LiZrCu4 (space group F-43m) / LAK / N(E) within ~0.2 eV of EF 0.543 states/eV per atom
trigonal BaRuNiO6 (space group P312, #149) / r2SCAN (remark: without LO-TO splitting) / highest Γ-point phonon frequency 711 1/cm
rhombohedral Cd4SSeTe2 (space group R-3m, #166), at 1.5 GPa / PBEsol / volume per atom 23.4 Å^3/atom
InSnS3 (space group P-31m) / HISS / calculated Eg 1.33 eV
tetragonal gallium vanadate (space group I-4, #82) / LDA / calculated minimum direct energy gap 3.852 eV
monoclinic Ag2CdSiSSe3 (space group Cm, #8), +1% biaxial strain in the (001) plane / HSE06 / calculated Eg 1.43 eV
monoclinic CrPt2Ni2 (space group C2/m, #12) / LDA (remark: not the ground state) / N(E) within ~0.2 eV of EF 1.375 states/eV per atom / spin polarization around the Fermi energy 22.74 % / highest spin moment of any atom 0.972 μ_B
rhombohedral Pb2CdSn2S5 (space group R-3m, #166), +1.5% biaxial strain in the (0001) plane / HSE06 / calculated Eg 0.67 eV
ZrMoS3Te (space group P3m1) / MS2 / N(E) within ~0.2 eV of EF 0.437 states/eV per atom / spin polarization around the Fermi energy 47.44 % / highest spin moment of any atom 0.363 μ_B
tetragonal Fr2PI5 (space group I4mm, #107) / HSE06 / largest normal-mode wavenumber at the simulation cell's Brillouin-zone center 336.1 1/cm
orthorhombic Ti8PbGe3 (space group Imm2, #44), at 7.5 GPa / LDA / N(E) within ~0.4 eV of EF 0.826 states/eV per atom
orthorhombic MgZr3Zn2NiAl2 (space group Amm2, #38) / PBEsol / incompressibility 117 GPa
orthorhombic hafnium monoboride (space group Cmcm, #63) / r2SCAN / volume per atom 12.9 Å^3/atom
Ba3CdO4 (space group Cmmm) / MACE-MPA-0 (machine-learned potential) / E_form -2.17 eV per atom
cubic Rh3Al (space group Pm-3m, #221) / MS0 / volume per atom 13.5 Å^3/atom
cubic WV (space group Fd-3m, #227) / r2SCAN / total EPC strength λ 0.471 / 300 K electron mean free path 7.720 nm